Simulation summary

| Formula | System | Method | Remark | NQCC C_Q for Ga-71 [MHz] |
|---|---|---|---|---|
| low-density amorphous InGaZnO4 (5.53 g/cm³) | Ga atom (bonded to 4 O at 1.84 to 1.88 Å), no defects, quench #3 | HSE06 on r²SCAN geometries | such values missed their lab check; a learned potential made the glass | 12.4 |
| Ga2O3 with an amorphous structure | Ga atom (bonded to 5 O; 3.79 Å from the defect) at an O vacancy (charge +2; the missing O was bonded to 3 Ga; nearest metals Ga at 2.2 Å, Ga at 2.4 Å, Ga at 2.7 Å, Ga at 3.4 Å and Ga at 3.5 Å) | LAK on r²SCAN geometries | such values missed their lab check; a learned potential made the glass | 18.9 |